First-principles data

compound	space group	method	theoretical E_gap [eV]
gallium bromide (GaBr3)	P2_1/c	r2SCAN+rVV10	3.68
dipotassium tetrasulfide (KS2)	I-42d	HSE	3.12
Sr2GeTe2S2	P21/m	HSE	1.07
Na4Ru(NO2)6·H2O	C2/c	HSE	3.92
InNb4Te4Se4	R3m	HSE	0.96
Ni6Zn2C	Fm-3m	HSE	0.00
Ba2Cu(AsO4)2	P-1	HSE	4.14
CsAgInF6	Imma	HSE	2.61